DFT results

| Crystal | Symmetry | Theory | Volume [Å³ per atom] |
|---|---|---|---|
| Cs5AgAs2 | R-3m | PET-OMat-S+D3(BJ) (machine-learned potential) | 39.8 |